Simulation summary

r2SCAN, harmonic run on BeAl2TiO6 (space group Pnma) finished: r2SCAN frequency of the lowest optical mode at Γ (negative values denote imaginary frequencies) = 167 cm-1, r2SCAN wavenumber of the highest optical mode at Γ excluding the non-analytical term = 908 cm-1, r2SCAN minimum phonon frequency ω_min over cell-doubling modes (< 0 if imaginary) = 96 cm-1, r2SCAN imaginary soft-mode frequency (most negative value, 0 if none) = 0 cm-1, highest frequency in the r²SCAN phonon dispersion = 1008 cm-1, centre of gravity of the r²SCAN vibrational density of states = 498 cm-1
r2SCAN run on Sr3LaGe4O12 (space group Im-3m) finished: crystallographic density D_x = 6.39 g/cm^3, energy relative to the most stable decomposition products = 110 meV/atom, cohesive energy per atom = 5.43 eV atom⁻¹, D(E_F) = 0.04 per eV per atom
r2SCAN run on Y3Ta3NiOsIr4Sb6 (space group Pmm2) finished: crystallographic density D_x = 11.17 g/cm^3, energy relative to the most stable decomposition products = 26 meV/atom, cohesive energy per atom = 5.95 eV atom⁻¹
r2SCAN run on K3LiTe (space group P-6m2) finished: total magnetic moment per atom = 0.0 μ_B/atom
HSE06 run on cubic CsVF3 finished: largest atom-resolved magnetic moment = 2.33 μ_B, net magnetization = 0.00 T, energy of the lowest non-ferromagnetic order relative to the ferromagnetic state = -24 meV per magnetic atom
PBEsol run on LiAg2Sb (space group I4/mmm) finished: crystallographic density D_x = 7.91 g/cm^3, energy relative to the most stable decomposition products = 14 meV/atom, D(E_F) = 0.22 per eV per atom
r2SCAN0 run on Rb3ReO5 (space group P3121) finished: static k value = 10
HSE06 with spin-orbit coupling where it matters, at 300 K run on PdSi64 (space group P-43m) finished: HSE06 hole DOS mass = 1.32 mₑ
r2SCAN+rVV10 run on Zn2(BF4)As (space group I-42d) finished: cell volume per atom = 17 Å³ per atom
r2SCAN run on Nb4Ga2C(111) surface (space group Fd-3m) finished: surface energy σ = 2.2 J/m2
r2SCAN run on CaGaC3(011) surface (space group Pmmm) (remark: perhaps lowered by a distortion) finished: surface energy σ = 0.7 J/m2
r2SCANh run on Mg4TiN4 (space group P-1) finished: total magnetic moment per atom = 0.0 μ_B/atom
HSE06 run on Cs4Be2SnGeTe8 (space group F222) finished: computed smallest direct gap = 1.84 eV, computed band gap in the presence of spin-orbit coupling = 1.57 eV
Boltzmann equation in PET-MAD, on a structure that the potential relaxed and DFT didn't run on AgP4N7 (space group C2/c), temperature: 300 finished: ratio of coherences' conductivity κ_C to total lattice thermal conductivity at room temperature (Boltzmann equation, machine-learned force field) = 7.27 %, proportion of heat-carrying phonon scattering due to 4-phonon interactions at room temperature (Peierls-Boltzmann equation, machine-learning force field) = 9.3 %, mean free path above which phonons carry half of the heat at room temperature (Boltzmann transport, machine-learned potential) = 9.2 nm, κ_lat (a axis, 300 K, MLIP-BTE) = 4.30 W/mK, bb component of the lattice thermal conductivity tensor at room temperature (BTE with MLIP force constants) = 5.64 W/mK, κ_L along c at room temperature (MLIP-BTE) = 13.14 W/mK
HSE06 run on (ClO2)PF6 (space group C2/c) finished: computed band-gap energy = 3.7 eV
HSE06 run on SrZnGaSi5As2 (space group P3m1) finished: computed band-gap energy = 0.0 eV